Calculations on AsTe2 (C2/m) (+1.5% shear strain between [001] and [010]) with DFT-LDA yield a wavenumber of the lowest-lying optical phonon at the Brillouin zone centre (negative if imaginary) of 46.92 cm-1.

Calculations on monoclinic BAl<sub>4</sub>Sb<sub>5</sub> (No. 8) with DFT (PBEsol) yield a wavenumber of the lowest-lying optical phonon at the Brillouin zone centre (negative if imaginary) of 53.43 cm-1.

With MACE-MPA-0 (machine-learned potential), we obtain for tetragonal HfTiSi (No. 129) (uniaxially strained by +0.8% along [110]) a wavenumber of the lowest-lying optical phonon at the Brillouin zone centre (negative if imaginary) of 94.98 cm-1.

With HSE06 hybrid DFT, we obtain for trigonal Ti<sub>3</sub>TaZn<sub>2</sub> (No. 164) a wavenumber of the lowest-lying optical phonon at the Brillouin zone centre (negative if imaginary) of -50.63 cm-1.